Simulation summary

r²SCAN+rVV10 gives a surface Y atom (bonded to 5 O, and to O of the adsorbate; 1.2 Å below the adsorbate-free surface's top heavy atom; one of 2 alike) beside intact adsorbed HCOOH on bare (111) slab of bixbyite-phase Y2O3 (coverage 0.52 × 10¹⁴ cm⁻²) (remark: at best metastable, as a reacted form is lower) a minimum bond distance r_min(Y–O) of 2.17 Å, an Y-O bond length (max) of 2.42 Å and an Y(surface)-O(adsorbate) bond distance of 2.27 Å.